Computed values

Calculations on Zr at an interstitial site in hexagonal GeO2 (lowest-energy structure on the migration pathway) with DFT-PBEsol (remark: not checked against measurements) yield a ΔV_rel (q = +2, EF = EV) of 23.5 Å3 and a trace of the relaxation volume tensor for q = +2, EF at the CBM of 33.5 Å3.